DFT results

At the PBEsol level, As1 Ga1 In1 P1 in P3m1 shows an average volume per atom of 24.0 A^3/atom.
According to PET-OMAD-S (machine-learned potential), Hf1 N5 Nb1 Ti2 Zr1 in Imm2 (uniaxially strained by +1% along [010]) has an average volume per atom of 10.6 A^3/atom.
According to PBEsol, Ca1 O6 Sr1 Zr2 in P4/mmm has an average volume per atom of 14.0 A^3/atom.
According to PBEsol, Ni1 O3 Zn2 in Cm (remark: not the ground state) has an average distance from the Ni site to its 4 nearest neighbors of 1.928 angstrom.
According to r²SCAN, S3 Sn4 Te5 in Pm has a DOS within ~0.4 eV of EF of 0.236 states/eV per atom.
At the LDA level, S1 Se1 Zn2 in P3m1 (under biaxial strain of -0.75% in the (0001) plane) shows a static dielectric constant of 9.1.
According to LDA, Al1 Ga4 In1 N6 in P3m1 has an average volume per atom of 11.7 A^3/atom.
At the PBE+U level, cubic ZrO2 in Fm-3m shows a me* of 0.76 mₑ.